First-principles data

LaIrAl (Pnma) / r²SCAN / ε1 at 633 nm: -0.64 / imaginary dielectric function ε2(633 nm): 16
trigonal Ga2CuPd2Mg (P-3m1) / r²SCAN / ε1 at 633 nm: -5.7 / imaginary dielectric function ε2(633 nm): 7.4